{"compound": "an O vacancy with added NH near the interface of amorphous HfO2 on amorphous SiO2", "system": "5.5 Å into the amorphous SiO2 from interface 1", "method": "HSE06", "remark": "one site in one model; this method missed its lab check", "transition level above valence band of amorphous HfO2 (+2/+1) [eV]": 0.23, "transition level above valence band of amorphous HfO2 (+1/0) [eV]": 0.75}
{"compound": "V_O defect in the interface region of a-HfO2 on a-Al2O3", "system": "4.1 Å into the amorphous HfO2 from interface 1, at a site bonded to 3 Hf", "method": "HISS", "remark": "one site in one model; the same calculation in HSE06 missed its lab check", "transition level above valence band of amorphous HfO2 (+1/0) [eV]": 4.09}